{"formula": "SiSe2", "sg": "Ibam", "case": "neutral Se vacancy, 36-atom cell, Si-rich", "xc": "PBE+D3(BJ)", "defect formation energy [eV]": 1.51}